DFT results

We ran r2SCAN on extra Cl atom at an interstitial site near the SiO2/Si3N4 interface (host a-SiO2, depth from interface 2: 2.5 Å, bonded neighbors: 1 N at q = +1, 1 Si at q = -1) (remark: one site in one model; the same calculation in HSE06 missed its lab check) and found that its (0/-1) charge transition level above the VBM of amorphous Si3N4 is 0.62 eV.